First-principles data

When the (110) facet of tetragonal Ag4SnSb (P4/mmm) (7.8 Å thick) is calculated with r2SCAN, the density of states within about 0.2 eV of the Fermi level is 0.410 states/eV per atom.
We ran PBEsol on the (110) facet of monoclinic CoCu2 (P2/m) (8.5 Å thick) and found that its density of states within about 0.2 eV of the Fermi level is 0.987 states/eV per atom, its spin polarisation near the Fermi level is -68.68 % and its largest spin moment on one atom is 1.729 μB.
We ran optB88-vdW on the (11-20) facet of trigonal CoAuIn3 (P3m1) (4.5 Å thick) and found that its density of states within about 0.2 eV of the Fermi level is 0.737 states/eV per atom.
We ran HSE06 on the (10-10) facet of NiAs-type CoS (P6_3/mmc) (8.6 Å thick) and found that its density of states within about 0.2 eV of the Fermi level is 0.316 states/eV per atom.
We ran SCAN+rVV10 on the (001) facet of orthorhombic Ta3WMo8 (Immm) (4.8 Å thick) and found that its density of states within about 0.2 eV of the Fermi level is 1.540 states/eV per atom.
We ran r2SCAN on the (001) facet of cubic Ta4InSe4S4 (F-43m) (5.2 Å thick) and found that its density of states within about 0.2 eV of the Fermi level is 0.810 states/eV per atom.
We ran PBEsol on a (10-10) film of ZrNi2Si (roughly 10 angstroms thick, using the ordered phase's crystallographic axes, outermost nickel atoms replaced by ruthenium) and found that its density of states within about 0.2 eV of the Fermi level is 0.575 states/eV per atom.
When the (101) surface of Cr2CoB2 (P4/mbm) (9.1 Å film) is calculated with BEEF-vdW, the density of states within about 0.2 eV of the Fermi level is 0.984 states/eV per atom, the spin polarisation near the Fermi level is -5.03 % and the largest spin moment on one atom is 3.054 μB.
When the (100) facet of tetragonal LaZrSi (P4/nmm) (8.5 Å thick) is calculated with PBEsol, the density of states within about 0.2 eV of the Fermi level is 0.983 states/eV per atom.
We ran LDA on a (010) film of AuAg4Sn (roughly 9 angstroms thick, using the ordered phase's crystallographic axes, outermost tin atoms replaced by antimony) (remark: doubtful) and found that its density of states within about 0.2 eV of the Fermi level is 0.374 states/eV per atom.
When monoclinic CoAg3Cu2 (C2/m) is calculated with r2SCAN+rVV10, the density of states within about 0.2 eV of the Fermi level is 0.344 states/eV per atom, the spin polarisation near the Fermi level is -23.14 % and the largest spin moment on one atom is 1.948 μB.
When the (100) facet of tetragonal TaNb5W2 (I4/mmm) (9.1 Å thick) is calculated with HSE06, the density of states within about 0.2 eV of the Fermi level is 0.691 states/eV per atom.